Simulation summary

[r2SCAN+rVV10 shifted to the HSE06 gap] NbOF3 (space group P-1): direct absorption edge (α = 1 μm⁻¹) = 5.75 eV, calculated optical absorption onset relative to E_g = 0.30 eV, direct absorption edge (α = 10 μm⁻¹) = 6.22 eV, absorption coefficient at 589 nm from direct transitions = 0.00 per μm, ideal PCE at 0.5 μm absorber thickness (direct transitions only) = 0.0 %